DFT results

a free-standing (101) film of 6 cation layers cut from tetragonal (P42/nmc) HfO2, indexed on a 3.6 × 3.6 × 5.2 Å cell, bare, doped with 2 Sm for Hf and 1 O vacancy per 45 Å² cell, dopants in the second cation layer
functional: r2SCAN+rVV10
remark: not checked against measurements; the doped film is only metastable
solution energy (taking up bixbyite Sm2O3 and giving off monoclinic HfO2): -0.652 eV per Sm
change in vacuum-level offset upon doping (face nearer the dopants minus far face): -1.31 eV